Calculated properties

SiAl<sub>7</sub> in P4/mmm was studied in BLYP (remark: without LO-TO splitting), where its highest optical phonon frequency at Γ equals 282 cm-1.
Within DFT-PBEsol, Y2CoAgBi2 in R3m (+2% biaxial strain in the (0001) plane) is found to have a V/N of 24 Å³/atom.
InAuO<sub>2</sub> in P4mm was studied in rev-vdW-DF2, where its computed band gap equals 0.0 eV.
Cr2FeRuN in P4/mmm was studied in DFT-PBEsol, where its density of electronic states g(E) within roughly 0.2 eV on either side of the Fermi level equals 1.177 states/eV per atom.